Formula	Method	Remark	Activation energy for interstitial H migration [eV]
diffusion of hydrogen in bulk ruthenium	RPBE+D4	the same calculation in r2SCAN missed its lab check	0.53